r²SCAN+rVV10 predicts that RhSbTeO$_6$ in P$\bar{1}$ has a magnetic moment of 0.00 μB/atom.
r²SCAN+U gives TiTaO4 in P-421m a magnetic moment of 0.00 μB/atom.
r²SCAN+rVV10 predicts that YSe$_2$F in Pmmm has a magnetic moment of 0.00 μB/atom.
r²SCAN+rVV10 predicts that Mg$_5$Te$_4$S in R3m has a magnetic moment of 0.00 μB/atom.
r²SCAN+U gives AlGeBO5 in Pnnm a magnetic moment of 0.00 μB/atom.
r2SCAN predicts that W$_6$C$_5$ in P6$_3$/mcm has a magnetic moment of 0.00 μB/atom.
r²SCAN+rVV10 predicts that LaSbTe3 in Pm has a magnetic moment of 0.00 μB/atom.
r²SCAN+rVV10 gives NbNi$_3$Se$_5$ in P2$_1$/m a magnetic moment of 0.05 μB/atom.